| Crystal | System | Theory | Remark | Pt-Pt bond length (min) [angstrom] | Longest Pt–Pt bond length [angstrom] | Pt–Mo bond length to the adsorbate [angstrom] |
|---|---|---|---|---|---|---|
| pristine Pt(111) | surface Pt atom (bonded to 9 Pt, and to Mo of the adsorbate; 0.1 Å above the adsorbate-free surface's top heavy atom; one of 2 alike) beside the adsorbed product of the step MoO2Cl2 → MoOCl2* + O*, at a coverage of 0.94/nm² | r2SCAN+rVV10 | the program warned about the relaxation's electronic state; the product may have lower forms | 2.70 | 2.87 | 2.61 |